First-principles data

Formula	Symmetry	Functional	Result
Ba2PdAu3Al4	P-4m2	DFT (r2SCAN)	Ba 5p electron count per atom (filled states) 5.9; occupied Ba 5p band centre relative to EF -13.37 eV; Pd 4d electron count per atom (filled states) 9.4; occupied Pd 4d band centre relative to EF -3.29 eV; Au 5d electron count per atom (filled states) 9.6; occupied Au 5d band centre relative to EF -5.20 eV
K4US5	I4, No. 79	r2SCAN + spin-orbit coupling	spin-splitting energy ΔE (VB) 0.00 meV; conduction-band spin splitting Δc 11 meV
Y3Mg4Cu4	Immm, No. 71	DFT (r2SCAN)	minimum Mg–Cu interatomic distance 2.63 Å; minimum Y–Cu interatomic distance 2.89 Å
Zr3Ir2CuZn2Al	Amm2, No. 38	DFT (r2SCAN)	imaginary part of the interband dielectric function at 0.5 eV 94; imaginary part of the interband dielectric function at 0.75 eV 42; imaginary part of the interband dielectric function at 1 eV 29; imaginary part of the interband dielectric function at 1.25 eV 35; imaginary part of the interband dielectric function at 1.5 eV 32; imaginary part of the interband dielectric function at 2 eV 23